Calculated properties

| Compound | Space group | Functional | Formation energy per atom [eV atom⁻¹] |
|---|---|---|---|
| LuZrN2 | R-3m | MS0 | -1.9 |